{"formula": "bare tetragonal SrTiO3(001), SrO-ended", "case": "ordered monolayer of the phosphonic acid C12H27O3P (R-PO(OH)2 → RPO3H* + H*, R = dodecyl, H* on a surface anion), 4.95 molecules per nm², 3 per cell", "xc": "r²SCAN+rVV10 on rev-vdW-DF2 geometries", "remark": "not checked against measurements", "average reaction energy per adsorbate (uncoated surface and gas as reference, negative = favourable) [eV]": -3.92}
{"formula": "clean Ag(111) single-crystal surface", "case": "ordered monolayer of the carboxylic acid C11H5F17O2 (R-COOH → RCOO* + ½ H2, R = 1H,1H,2H,2H-perfluorodecyl), 3.47 molecules per nm², 1 per cell", "xc": "BEEF-vdW on rev-vdW-DF2 geometries", "remark": "not checked against measurements", "average reaction energy per adsorbate (uncoated surface and gas as reference, negative = favourable) [eV]": -1.00, "substrate workfunction (WF) before SAM deposition [eV]": 4.63}
{"formula": "hexagonal La2O3, clean (0001) surface", "case": "ordered monolayer of the amine C4H11N (R-NH2 → RNH2*, R = butyl), 3.74 molecules per nm², 2 per cell", "xc": "optB88-vdW on rev-vdW-DF2 geometries", "remark": "not checked against measurements", "average reaction energy per adsorbate (uncoated surface and gas as reference, negative = favourable) [eV]": -1.18}
{"formula": "Ge(100)-(2×1), with one H on each dimer atom", "case": "ordered monolayer of the alkene C8H3F5 (Ge-H* + R-CH=CH2 → Ge-CH2CH2R*, R = pentafluorophenyl), 3.13 molecules per nm², 2 per cell", "xc": "BEEF-vdW on rev-vdW-DF2 geometries", "remark": "not checked against measurements", "average reaction energy per adsorbate (uncoated surface and gas as reference, negative = favourable) [eV]": -1.44}
{"formula": "bare Au(111)", "case": "ordered monolayer of the phosphonic acid C11H25O4P (R-PO(OH)2 → RPO3H* + ½ H2, R = 11-hydroxyundecyl), 3.92 molecules per nm², 2 per cell", "xc": "rev-vdW-DF2", "remark": "not checked against measurements; without the herringbone reconstruction", "average reaction energy per adsorbate (uncoated surface and gas as reference, negative = favourable) [eV]": -1.31, "SAM formation energy per area vs the unfunctionalized surface and gas-phase precursor (favorable when negative) [eV/nm²]": -5.1, "substrate workfunction (WF) before SAM deposition [eV]": 5.49}
{"formula": "clean Rh(111) single-crystal surface", "case": "ordered monolayer of the phosphonic acid C10H6F17O3P (R-PO(OH)2 → RPO3H* + ½ H2, R = 1H,1H,2H,2H-perfluorodecyl), 2.68 molecules per nm², 1 per cell", "xc": "r²SCAN+rVV10 on rev-vdW-DF2 geometries", "remark": "not checked against measurements", "average reaction energy per adsorbate (uncoated surface and gas as reference, negative = favourable) [eV]": -2.33, "substrate workfunction (WF) before SAM deposition [eV]": 5.24}
{"formula": "clean Ni(111) single-crystal surface", "case": "ordered monolayer of C6H6O (R-OH → RO* + ½ H2, R = phenyl), 4.81 molecules per nm², 2 per cell", "xc": "r²SCAN+rVV10 on rev-vdW-DF2 geometries", "remark": "not checked against measurements", "average reaction energy per adsorbate (uncoated surface and gas as reference, negative = favourable) [eV]": -1.16, "substrate workfunction (WF) before SAM deposition [eV]": 5.02}
{"formula": "bare WC(0001), ending in W", "case": "ordered monolayer of the amine C10H6F17N (R-NH2 → RNH2*, R = 1H,1H,2H,2H-perfluorodecyl), 3.42 molecules per nm², 1 per cell", "xc": "optB88-vdW on rev-vdW-DF2 geometries", "remark": "not checked against measurements", "average reaction energy per adsorbate (uncoated surface and gas as reference, negative = favourable) [eV]": -2.44}
{"formula": "clean rutile TiO2(110)", "case": "ordered monolayer of the thiol C11H22S (R-SH → RS* + H*, R = undec-10-enyl, H* on a surface anion), 3.49 molecules per nm², 2 per cell", "xc": "rev-vdW-DF2", "remark": "not checked against measurements; sensitive to the slab's thickness; protons moved, so the layer isn't quite the equation's product", "average reaction energy per adsorbate (uncoated surface and gas as reference, negative = favourable) [eV]": -1.67, "SAM formation energy per area vs the unfunctionalized surface and gas-phase precursor (favorable when negative) [eV/nm²]": -5.8}
{"formula": "bare Ir(111)", "case": "ordered monolayer of the carboxylic acid C11H5F17O2 (R-COOH → RCOO* + ½ H2, R = 1H,1H,2H,2H-perfluorodecyl), 2.62 molecules per nm², 1 per cell", "xc": "optB88-vdW on rev-vdW-DF2 geometries", "remark": "not checked against measurements; a thicker slab probably binds a little more strongly", "average reaction energy per adsorbate (uncoated surface and gas as reference, negative = favourable) [eV]": -1.86}
{"formula": "clean rutile SnO2(110)", "case": "ordered monolayer of the phosphonic acid C12H11O3P (R-PO(OH)2 → RPO3H* + H*, R = biphenyl-4-yl, H* on a surface anion), 3.11 molecules per nm², 2 per cell", "xc": "BEEF-vdW on rev-vdW-DF2 geometries", "remark": "not checked against measurements; sensitive to the slab's thickness; a proton has passed between the heads, so the equation gives their average form", "average reaction energy per adsorbate (uncoated surface and gas as reference, negative = favourable) [eV]": -3.22}
{"formula": "bare Pt(111)", "case": "ordered monolayer of the thiol C12H23F3S (R-SH → RS* + ½ H2, R = 12,12,12-trifluorododecyl), 4.28 molecules per nm², 2 per cell", "xc": "BEEF-vdW on rev-vdW-DF2 geometries", "remark": "not checked against measurements", "average reaction energy per adsorbate (uncoated surface and gas as reference, negative = favourable) [eV]": -1.91, "substrate workfunction (WF) before SAM deposition [eV]": 5.92}
{"formula": "clean Cu(110) single-crystal surface", "case": "ordered monolayer of the thiol C10H5F17S (R-SH → RS* + ½ H2, R = 1H,1H,2H,2H-perfluorodecyl), 2.79 molecules per nm², 1 per cell", "xc": "optB88-vdW on rev-vdW-DF2 geometries", "remark": "not checked against measurements; without the metal adatoms that real thiolates bind; a thicker slab binds a little more weakly", "average reaction energy per adsorbate (uncoated surface and gas as reference, negative = favourable) [eV]": -2.62}
{"formula": "bare Mo(110)", "case": "ordered monolayer of the carboxylic acid C12H25NO2 (R-COOH → RCOO* + ½ H2, R = 11-aminoundecyl), 3.58 molecules per nm², 1 per cell", "xc": "BEEF-vdW on rev-vdW-DF2 geometries", "remark": "not checked against measurements; a carboxylate has bent over, and binds through its carbon too", "average reaction energy per adsorbate (uncoated surface and gas as reference, negative = favourable) [eV]": -2.57}
{"formula": "adsorbate-free ZrN(100)", "case": "ordered monolayer of the thiol C10H5F17S (R-SH → RS* + ½ H2, R = 1H,1H,2H,2H-perfluorodecyl), 3.82 molecules per nm², 2 per cell", "xc": "BEEF-vdW on rev-vdW-DF2 geometries", "remark": "not checked against measurements", "average reaction energy per adsorbate (uncoated surface and gas as reference, negative = favourable) [eV]": -2.41, "substrate workfunction (WF) before SAM deposition [eV]": 2.70}
{"formula": "bare monoclinic HfO2(001)", "case": "ordered monolayer of the phosphonic acid C6H6F9O3P (R-PO(OH)2 → RPO3H* + H*, R = 1H,1H,2H,2H-perfluorohexyl, H* on a surface anion), 1.9 molecules per nm², 1 per cell", "xc": "BEEF-vdW on rev-vdW-DF2 geometries", "remark": "not checked against measurements; the surface may rebuild to a lower form; protons moved, so the layer isn't quite the equation's product; includes a rearrangement of the surface", "average reaction energy per adsorbate (uncoated surface and gas as reference, negative = favourable) [eV]": -3.82}
{"formula": "4H-SiC(0001), with one OH on each top Si atom", "case": "ordered monolayer of the aminosilane C15H35NSi (O-H* + R-SiMe2(NMe2) → O-SiMe2R* + HNMe2, R = undecyl), 2.04 molecules per nm², 1 per cell", "xc": "BEEF-vdW on rev-vdW-DF2 geometries", "remark": "not checked against measurements; on the hexagonally stacked one of this polytype's two terraces", "average reaction energy per adsorbate (uncoated surface and gas as reference, negative = favourable) [eV]": -0.76}
{"formula": "clean wz-ZnO(10-10) surface", "case": "ordered monolayer of the carboxylic acid C12H22O2 (R-COOH → RCOO* + H*, R = undec-10-enyl, H* on a surface anion), 2.98 molecules per nm², 1 per cell", "xc": "BEEF-vdW on rev-vdW-DF2 geometries", "remark": "not checked against measurements", "average reaction energy per adsorbate (uncoated surface and gas as reference, negative = favourable) [eV]": -2.84}
{"formula": "(0001)-oriented β-Si3N4 functionalized with OH (6.0 nm⁻²) and NH (6.0 nm⁻²)", "case": "ordered monolayer of the silanetriol C6H3F5O3Si (O-H* + R-Si(OH)3 → O-Si(OH)2R* + H2O, R = pentafluorophenyl), 4 molecules per nm², 2 per cell", "xc": "r²SCAN+rVV10 on rev-vdW-DF2 geometries", "remark": "not checked against measurements; the silanes aren't cross-linked; the uncoated surface has a lower, rebuilt form", "average reaction energy per adsorbate (uncoated surface and gas as reference, negative = favourable) [eV]": -0.88}
{"formula": "adsorbate-free RuAl(110)", "case": "ordered monolayer of the thiol C18H38S (R-SH → RS* + ½ H2, R = octadecyl), 3.99 molecules per nm², 1 per cell", "xc": "optB88-vdW on rev-vdW-DF2 geometries", "remark": "not checked against measurements; r2SCAN+rVV10's magnetism here may be an artefact", "average reaction energy per adsorbate (uncoated surface and gas as reference, negative = favourable) [eV]": -4.16}
{"formula": "hydroxylated monoclinic ZrO2(-111), with 4.5 bridging OH per nm²", "case": "ordered monolayer of the aminosilane C14H16F17NSi (O-H* + R-SiMe2(NMe2) → O-SiMe2R* + HNMe2, R = 1H,1H,2H,2H-perfluorodecyl), 2.25 molecules per nm², 1 per cell", "xc": "r²SCAN+rVV10 on rev-vdW-DF2 geometries", "remark": "not checked against measurements", "average reaction energy per adsorbate (uncoated surface and gas as reference, negative = favourable) [eV]": -1.69}
{"formula": "bare MgO(100)", "case": "ordered monolayer of the carboxylic acid C7H6O2 (R-COOH → RCOO* + H*, R = phenyl, H* on a surface anion), 3.79 molecules per nm², 2 per cell", "xc": "optB88-vdW on rev-vdW-DF2 geometries", "remark": "not checked against measurements", "average reaction energy per adsorbate (uncoated surface and gas as reference, negative = favourable) [eV]": -2.03}
{"formula": "clean Re(0001) single-crystal surface", "case": "ordered monolayer of the thiol C4H10S (R-SH → RS* + ½ H2, R = butyl), 3.81 molecules per nm², 1 per cell", "xc": "BEEF-vdW on rev-vdW-DF2 geometries", "remark": "not checked against measurements", "average reaction energy per adsorbate (uncoated surface and gas as reference, negative = favourable) [eV]": -1.89, "substrate workfunction (WF) before SAM deposition [eV]": 5.23}
{"formula": "clean Ta(110) single-crystal surface", "case": "ordered monolayer of the carboxylic acid C8H8O2 (R-COOH → RCOO* + ½ H2, R = benzyl), 5.21 molecules per nm², 2 per cell", "xc": "rev-vdW-DF2", "remark": "not checked against measurements; a carboxylate has bent over, and binds through its carbon too", "average reaction energy per adsorbate (uncoated surface and gas as reference, negative = favourable) [eV]": -3.22, "SAM formation energy per area vs the unfunctionalized surface and gas-phase precursor (favorable when negative) [eV/nm²]": -16.8}